Formula; Symmetry; Case; Functional; Result
AuBi3Ca6Cu2; Immm, #71; -; PET-MAD-S 1.6 (machine-learned potential); lowest optical-branch frequency at the BZ center (negative for an imaginary mode) 31.39 cm^-1
SnGeTiO6; P312; on the lattice of SnGeSiO6; HSE06; lowest optical-branch frequency at the BZ center (negative for an imaginary mode) 118.3 cm^-1
Al2CO; R-3m; +3% biaxial strain in the (11-20) plane; MACE-MPA-0 (machine-learned potential); lowest optical-branch frequency at the BZ center (negative for an imaginary mode) 99.12 cm^-1
BrHILa; R3m, #160; pressurized to 2 GPa; HSE06+D3; lowest optical-branch frequency at the BZ center (negative for an imaginary mode) 87.54 cm^-1
La2Cd4Zn2GaSn; C222; -; r²SCAN; lowest optical-branch frequency at the BZ center (negative for an imaginary mode) -30.33 cm^-1
CHf2Pb; P63/mmc, #194; -1.5% equibiaxial strain in (0001); PET-MAD-S 1.6 (machine-learned potential); lowest optical-branch frequency at the BZ center (negative for an imaginary mode) 45.72 cm^-1
gamma-Ge4O9Pb; -; -; r²SCAN; lowest optical-branch frequency at the BZ center (negative for an imaginary mode) 52.89 cm^-1
CaMgS2; P4/mmm, #123; -; PET-OMat-S (machine-learned potential); lowest optical-branch frequency at the BZ center (negative for an imaginary mode) 112.4 cm^-1
AsCuSeSn; R3m, #160; using the CuGeAsSe cell parameters; r²SCAN; lowest optical-branch frequency at the BZ center (negative for an imaginary mode) 29.28 cm^-1
ordered Si0.5Ge0.5; Imm2, #44; under biaxial strain of -2.4% in the (001) plane, other dimensions fixed; PBEsol; lowest optical-branch frequency at the BZ center (negative for an imaginary mode) 86.17 cm^-1
Si4GeSn3; P2; -; PET-MAD-S 1.6 (machine-learned potential); lowest optical-branch frequency at the BZ center (negative for an imaginary mode) 60.89 cm^-1
LaCuGa2Al4; P4/mmm; -; PBEsol; "lowest optical-branch frequency at the BZ center (negative for an imaginary mode) 81.99 cm^-1; phonon resistivity ρph perpendicular to c at room temperature 18.70 μΩ-cm; phonon resistivity ρph parallel to c at room temperature 27.50 μΩ-cm; electron-phonon interaction constant lambda 0.286; 300 K electron mean free path 11.46 nm"